DFT results

RPBE on PBEsol geometries gives Nb replacing W at a ⟨100⟩ dislocation of edge character in W (Im-3m) (b = ⟨100⟩, ξ ∥ ⟨011⟩, (011) glide plane, defect repeated periodically every 8.9 Å along the line) (remark: the same calculation in r2SCAN missed its lab check) an E_b to the dislocation, positive if attractive of 0.48 eV.